{"formula": "InAlAsBi", "sg": "#115", "xc": "PBEsol", "G_H [GPa]": 22.03, "modulus of elasticity (Hill average) [GPa]": 57.47, "elastic constant C11 [GPa]": 83.25, "elastic constant C12 [GPa]": 26.38, "elastic constant C13 [GPa]": 38.02, "elastic constant C33 [GPa]": 69.89}
{"formula": "Cu2HfS3", "sg": "C2/m", "xc": "PET-OMAD-S (machine-learned potential)", "G_H [GPa]": 22.29, "modulus of elasticity (Hill average) [GPa]": 59.15, "Poisson's ratio (Voigt–Reuss–Hill average)": 0.327, "polycrystalline P-wave velocity [km s⁻¹]": 3.734, "transverse sound velocity v_t of the polycrystalline aggregate [km s⁻¹]": 1.892, "Debye temperature derived from elastic moduli [K]": 241.6}
{"formula": "α-boron", "sg": "#166", "xc": "r2SCAN", "G_H [GPa]": 209.7, "modulus of elasticity (Hill average) [GPa]": 474.7, "elastic constant C11 [GPa]": 463.2, "elastic constant C12 [GPa]": 111.5, "elastic constant C13 [GPa]": 40.60, "measured": "B (phase not stated): shear modulus 203 GPa, Young's modulus 400 GPa (fiber, tensile)"}
{"formula": "ordered Hf0.75Zr0.25IrAs", "sg": "#215", "xc": "BEEF-vdW", "G_H [GPa]": 56.08, "modulus of elasticity (Hill average) [GPa]": 150.1, "maximum phonon frequency at Γ (simulation cell) [1/cm]": 228.0, "enthalpy of mixing ΔH_mix from the F-43m end members ZrIrAs and HfIrAs [meV/atom]": -0.416, "Poisson's ratio (Voigt–Reuss–Hill average)": 0.339, "polycrystalline P-wave velocity [km s⁻¹]": 4.360}